Simulation summary

compound & experimental value & functional & result \\
\hline
monoclinic gallium(III) sulfide & formation enthalpy = -122.8 kcal/mol (298 K) & rVV10 & formation energy per atom -0.70 eV atom⁻¹ \\
rocksalt sodium iodide & longitudinal speed of sound = 2.731 km/s (NaCl structure, polycrystal, derived from elastic constants and density, VRH average), transverse speed of sound = 1.518 km/s (NaCl structure, polycrystal, derived from elastic constants and density, VRH average), Debye temperature = 164 K (cubic, single crystal) & vdW-DF2 & longitudinal sound velocity 2.86 km s⁻¹; transverse speed of sound 1.62 km s⁻¹; θ_D 162 K \\